Calculations on the (10-10) surface plane of Pb2CdTe3 [P-3m1] (11.6 Å slab) with HSE yield a calculated direct band gap of 1.283 eV.